Calculated properties

At the one-shot HSE06 on r²SCAN+rVV10 orbitals and geometries level, a free-standing (001) film of 6 cation layers cut from polar orthorhombic (Pca21) Hf0.5Zr0.5O2 (polar axis c, Hf and Zr in alternate planes, 1×2 cell, with 2 × (OH⁻ added on the positive face and H⁺ added on the negative face), doped with 1 Ge for Hf per 53 Å² cell, dopants in the outermost cation layer at the polarization's positive face) (remark: the same calculation in r2SCAN+rVV10 missed its lab check) shows a segregation energy from the film's middle (negative if favorable) of -1.061 eV per Ge.